Computed values

V_O in low-density a-InGaZnO₄ (5.53 g/cm³), 168-atom model no. 4 by HISS (remark: a learned potential made the glass; not checked against measurements; corrected for the glass's own relaxation) => +2/0 transition level depth below the conduction band edge, from the global-minimum site of each charge state 0.46 eV
reaction Ru(C6H6)* → Ru* + C6H6* on Ru/Si-terminated CsCl-type RuSi(110) by RPBE//rev-vdW-DF2 (remark: only an estimate, as no saddle converged; the top lies below the separated reactants or products) => activation energy from the adsorbed reactant 1.87 eV
monoclinic HfO2 (P21/c), Si on Hf's site next to interstitial H, charge -1, atom: Si with 1 H at 1.40 Å and 3 O at 1.63 to 1.66 Å, part of the defect by r2SCAN ΔSCF (remark: such values missed their lab check; the frozen core may make Si's shifts 10 to 20% too large) => Si 2p core-level binding energy shift relative to substitutional Si on the Hf site in charge state 0 -1.66 eV, Si 2p initial-state CLS vs. Si_Hf (q = 0) -1.77 eV, final-state component of the Si 2p CLS (vs. Si_Hf with q = 0) 0.11 eV
hydroxylated MgO(111) with 13.1 bridging OH/nm², plus 8.7 adsorbed HF/nm², cell area 0.92 nm² by rev-vdW-DF2//r2SCAN+rVV10 (remark: a rebuilt layer, which a real surface needn't reach) => vacuum potential energy step change from the unmodified surface, relative to the deep-slab potential 3.21 eV
the reaction cyclo[C(CH2)CCHCHCH]* → cyclo[C(CH2)CCCHCH]* + H* on Sc/Si-terminated ScSi(010) (axes c < a < b) by harmonic transition-state theory on RPBE//rev-vdW-DF2 => log10(k_f/s⁻¹) at 200 °C -2.9, log10(k_f/s⁻¹) at 300 °C -0.1, log10(k_f/s⁻¹) at 400 °C 1.9, log10(k_rev/s⁻¹) at 300 °C, per site at unit coverages 2.3
SnRhLu (P-62m, hexagonal), at the r2SCAN equilibrium geometry by r²SCAN => areal ballistic conductance for transport normal to the (0001) plane 0.483 ×10¹⁵ S/m², areal ballistic conductance for transport normal to the (10-10) plane 0.350 ×10¹⁵ S/m², areal ballistic conductance for transport normal to the (11-20) plane 0.353 ×10¹⁵ S/m², areal ballistic conductance for transport normal to the (10-11) plane 0.475 ×10¹⁵ S/m²
Al₃YN₄ (Cm, monoclinic), W_{Y}, ordered alloy by r²SCAN => distance between W and its nearest neighbor N in the +3 charge state 1.85 Å, Δr(W) from the lattice site, q = +3 0.03 Å, distance between W and its nearest neighbor N in the +2 charge state 1.89 Å, Δr(W) from the lattice site, q = +2 0.01 Å, distance between W and its nearest neighbor N in the +1 charge state 1.96 Å, Δr(W) from the lattice site, q = +1 0.13 Å
scission of surface-bound HCOOH into surface-bound HCO and OH on Mo(110) predosed with Cl to 8.9 atoms/nm², A = 1.12 nm² by RPBE//rev-vdW-DF2 (remark: not checked against measurements; the layer rearranges into a higher form than its reference, and a lower one may exist) => reaction energy at infinite separation of the adsorbed species 0.75 eV